compound  symmetry  system  theory  remark  result
tetragonal Ti-Pt-Al compound TiPt2Al  No. 123  -  DFT-r2SCAN  -  enthalpy of formation -1.03 eV atom⁻¹
trigonal Cr-Al compound Cr2Al  No. 164  (10-10) surface plane, 10.5 Å film  DFT-PBEsol  -  magnetic moment per atom 0.34 μB per atom
orthorhombic yttrium germanide (YGe3)  No. 63  (100) surface plane, 8.0 Å film  DFT-r2SCAN  -  work function 4.35 eV
monoclinic zirconium tantalum carbide (Zr3Ta2C5)  No. 12  (100) surface plane, 9.3 Å film  AM05  -  theoretical energy gap 0.00 eV
orthorhombic SrPbGeSe4  No. 40  -  DFT-PBEsol  doubtful  hole effective mass (harmonic mean over directions) 0.814 m₀
Lu3ScCS3  Amm2  -  DFT-PBEsol  -  average volume per atom 17.5 A^3/atom
tetragonal Y-Pt-Sn compound Y2Pt2Sn  No. 127  Ni substituting for Pt, 1 in 12  DFT-HSE06  -  energy of substitution 1.57 eV
tetragonal Ir-Zn-Al compound Ir2ZnAl  No. 123  Cu substituting for Ir, 1 in 16  DFT-r2SCAN  -  DOS near EF (about ±0.4 eV) 0.246 states/eV per atom
rhombohedral platinum nickel silicide (Pt2NiSi4)  No. 166  neutral Pt-on-Si antisite (9-fold site), 28-atom cell, from the pure elements  DFT-HSE06  doubtful: it includes the strain energy of another functional's geometry  energy of formation 0.30 eV
tetragonal strontium gold nitride (Sr4Au2N)  No. 139  (100) surface plane, 7.6 Å film  DFT-r2SCAN  -  DOS near EF (about ±0.2 eV) 0.557 states/eV per atom
monoclinic Fe-Pd-Ni compound FePd2Ni6  No. 12  (100) surface plane, 10.2 Å film  vdW-DF-cx  -  magnetic moment per atom 0.84 μB per atom
monoclinic Mo-Ag compound Mo5Ag  No. 12  -  r2SCAN+SOC  -  DOS near EF (about ±0.2 eV) 0.575 states/eV per atom
Mg3Au2Zn4  C2/m  (010) surface, 4.3 Å film  N12  -  work function 3.66 eV
Mg-Ir-Sn compound MgIr2Sn2  -  slab model of the (10-10) surface, about 12 Å thick (on the ordered crystal's own axes), with Co for the outermost Ir  DFT-PBEsol  -  nearest-neighbor distance averaged over all atoms 2.613 Å; thickness between the outermost atoms 10.24 Å; nearest-neighbour distance from a substitution site to the rest of the slab 2.492 Å
Mg3Ni4P4  C2/m  -  rev-vdW-DF2  -  DOS near EF (about ±0.4 eV) 0.422 states/eV per atom
hexagonal Na3Ba3SbBi2  No. 189  -  MACE-MPA-0 (machine-learned potential)  -  average volume per atom 37.2 A^3/atom
cubic ordered TaW0.5Mo0.5  No. 216  -  HISS  -  DOS near EF (about ±0.4 eV) 0.625 states/eV per atom
monoclinic Ca-Zn-Ga compound Ca2ZnGa6  No. 12  (110) surface plane, 5.0 Å film  DFT-r2SCAN  -  surface energy per unit area 0.74 J/m^2
SnGeIn4Te8  C2/m  -  DFT-r2SCAN  -  DOS near EF (about ±0.4 eV) 0.245 states/eV per atom
tetragonal plutonium bismuth antimonide (Pu2BiSb)  No. 123  -  DFT (LDA)  -  magnetic moment per atom 2.51 μB per atom
monoclinic Ga3Al3P4As2  No. 8  Zn substituting for Ga (site 3 of 3), 1 in 9  DFT-r2SCAN  -  energy of substitution 1.00 eV
rhombohedral Cu2Cr3SbSe8  No. 166  neutral H interstitial defect, 28-atom cell  DFT-PBEsol  -  maximum host-atom displacement 0.254 Å
orthorhombic radium magnesium sulfide (RaMg2S3)  No. 71  (010) surface plane, 7.8 Å film  DFT-PBEsol  -  ionization potential 4.46 eV
K4HgP2  R-3m  (11-20) surface, 8.4 Å film  WC  -  ionization potential 2.07 eV
KNa2VO4  I-42m  -  HSE03  -  theoretical energy gap 5.37 eV
orthorhombic Sc-In-Ga compound Sc6InGa5  No. 71  neutral Sc-on-Ga antisite (site 1 of 3), 24-atom cell, from the pure elements  DFT-PBEsol  -  energy of formation 0.99 eV
Cu2HfS3  P21/m  (010) surface, 9.1 Å film  HISS  -  theoretical energy gap 1.48 eV
monoclinic V-Co-Rh-Pt compound V4Co5RhPt2  No. 8  -  MACE-MPA-0 (machine-learned potential)  -  B0 209 GPa
Sc2Zr3C4  C2/m  Ta substituting for Zr (6-fold site), 1 in 9  PET-OMat-S (machine-learned potential)  -  energy of substitution -0.12 eV
NbMoN  P3m1  -  WC  -  DOS near EF (about ±0.2 eV) 0.645 states/eV per atom; avg. Fermi velocity vF 5.484 10⁵ m/s
orthorhombic Ca4TeSF4  No. 65  -  PET-MAD-S 1.6 (machine-learned potential)  -  Voigt–Reuss–Hill shear modulus 28.92 GPa; modulus of elasticity (Hill average) 75.19 GPa; maximum zone-centre vibrational frequency of the computational cell 389.1 cm-1; E_mix (ref. Ca2TeF2 and Ca2SF2, both I4/mmm) 19.46 meV/atom; VRH Poisson's ratio 0.300; longitudinal wave velocity of the polycrystalline aggregate 5.294 km s⁻¹
ordered HfS1.5Te0.5  -  neutral vacant Hf site (4-fold site) in a sheet, 36-atom cell, from the pure elements  PET-OMat-S (machine-learned potential)  -  energy of formation 5.28 eV